At the HSE06 hybrid DFT level, CaHgO₂ [R3̄m, #166] shows an energy above the lowest-energy combination of other phases of -129 meV per atom.
At the r2SCAN+rVV10 level, BaSn3S4 [R3m] shows a net spin moment of 0.00 μB per atom.
At the r2SCAN with independent particles and G0W0's gap, at long wavelengths level, LiTaMoO₆ [P2₁/c, #14] (gap: G0W0, wavelength: 285, thickness: 500) shows a static refractive index in the independent-particle approximation of 2.40 and a static birefringence Δn (IPA) of 0.059.
According to HSE06 with spin-orbit coupling, NH₄In₂I₃ [P3m1, #156] has a calculated electronic band gap of 2.26 eV.
At the HSE06 hybrid DFT level, BaCN₂ [R3̄m, #166] shows a calculated electronic band gap of 4.01 eV.
At the r2SCAN meta-GGA level, Y2Mo3Si4 [P21/c] shows a calculated density of 6.36 g/cm³, an energy above the lowest-energy combination of other phases of 7 meV per atom, a cohesive energy of 5.55 eV atom⁻¹ and a density of states at the Fermi level of 0.32 per eV per atom.
According to an independent-particle absorption spectrum (r2SCAN+rVV10, shifted to HSE06's gap), KAuI3 [C2/m] (remark: on HSE06's gap) has a Δn at 589 nm of 0.479 and a refractive index at a wavelength of 589 nm of 1.85.
At the r2SCAN+rVV10 level, KCu₄S₃ [Cmcm, #63] shows a volume per atom of 18.1 Å^3/atom.